- AlTlI₄ (P2₁/c, #14): r2SCAN shifted to the HSE06 gap with spin–orbit coupling static index of refraction (electronic only) 2.10, clamped-ion dielectric permittivity ε(∞) 4.41, index of refraction n for 589 nm light 2.20, long-wavelength refractive-index anisotropy 0.020, birefringence (λ = 589 nm) 0.024, Abbe no. 16
- GaYBa₂S₅ (P1̄, #2): r2SCAN+rVV10 elastic stiffness constant C44 25.3 GPa, elastic stiffness constant C55 23.7 GPa, elastic stiffness constant C66 30.6 GPa, elastic stiffness constant C14 1.8 GPa, elastic stiffness constant C15 -2.3 GPa, elastic stiffness constant C16 -7.9 GPa